When Si diffusion along the (10-13)[1-210] symmetric tilt grain boundary in hcp Ru is calculated with PBEsol (remark: the same calculation in r2SCAN missed its lab check), the energy barrier for migration along [1-210] of the pair formed by Si on a Ru site and a Ru vacancy is 1.32 eV, the energy barrier for migration along [30-3-2] of the pair formed by Si on a Ru site and a Ru vacancy is 2.83 eV, the Em(Si_i) along [1-210], interstitial or interstitialcy is 2.90 eV and the Em(Si_i) along [30-3-2], interstitial or interstitialcy is 4.08 eV.